First-principles data

formula  symmetry  method  result
Al5P2As2Sb  R3m, no. 160  SevenNet-0 (machine-learned potential)  energy of formation -0.46 eV/atom
NiAgCu2  P4/mmm, no. 123  PBE  Drude plasma energy (mean over directions) 5.697 eV; Drude plasma energy (in the basal plane) 5.577 eV; Drude plasma energy (along c) 5.929 eV; resistivity times mean free path, ρλ (mean over directions) 9.302 10⁻¹⁶ Ω m²; resistivity times mean free path, ρλ (in the basal plane) 9.660 10⁻¹⁶ Ω m²; resistivity times mean free path, ρλ (along c) 8.659 10⁻¹⁶ Ω m²